Computed values

Compound, Case, Method, Remark, Result
180° ferroelectric domain wall parallel to (010) in the polar orthorhombic (Pca2_1) phase of HfO2, "with the tetragonal pattern kept and the polar layers in register, strained across the polar axis by -1.5% along a and 0% along b", HSE06 on r2SCAN+rVV10 geometries, not checked against measurements, "domain wall energy per unit area 395.3 mJ/m²; wall-migration barrier for the entire wall advancing one step, each O staying in its own cation tetrahedron 48.9 mJ/m²"
180° ferroelectric domain wall parallel to (010) in the polar orthorhombic (Pca2_1) phase of ZrO2, "with the tetragonal pattern kept and the polar layers in register, strained across the polar axis by +1.5% along a and 0% along b", HSE06 on r2SCAN+rVV10 geometries, not checked against measurements, "domain wall energy per unit area 250.6 mJ/m²; wall-migration barrier for the entire wall advancing one step, each O staying in its own cation tetrahedron 21.7 mJ/m²"
the 180° domain wall on (110) in polar orthorhombic (Pca21) Hf0.5Zr0.5O2, "with the tetragonal pattern kept and the polar layers shifted by half a cell, cations ordered in planes that alternate along c", LDA on r2SCAN+rVV10 geometries, not checked against measurements, "domain wall energy per unit area 410.7 mJ/m²; wall-migration barrier for the entire wall advancing one step, each O staying in its own cation tetrahedron 35.2 mJ/m²"
180° domain wall on the (31-40) plane in wurtzite GaN, "an IDB* with a kink every 3½ cells, whose step moves those kinks, at -3% biaxial strain across the polar axis", r2SCAN meta-GGA, not checked against measurements, "domain wall energy per unit area 424.6 mJ/m²; Peierls barrier of the domain wall per unit area 196.2 mJ/m²; domain-to-domain polarization change, ΔP 292.7 μC cm⁻²"